Simulation summary

Within a mean-field microkinetic model on optB88-vdW//rev-vdW-DF2 (worse than guessing on published processes), thermal ALD of TiSi2 on Si-terminated C49-TiSi2(021) (axes a < c < b) from TiCl4, then SiCl4, then H2 (doses: 10 Pa for 2 s then 100 Pa for 10 s then 100 Pa for 10 s, with 5 s purges) (remark: this model missed its lab check; no growth of TiSi2; that may be false, as this functional puts deposition too far uphill) is found to have a net Si deposition per ALD cycle at 100 °C of 0.00 atoms/nm², a net Ti deposition per ALD cycle at 100 °C of 0.00 atoms/nm², a net Si deposition per ALD cycle at 200 °C of 0.00 atoms/nm², a net Ti deposition per ALD cycle at 200 °C of 0.00 atoms/nm², a net Si deposition per ALD cycle at 300 °C of 0.00 atoms/nm² and a net Ti deposition per ALD cycle at 300 °C of 0.00 atoms/nm².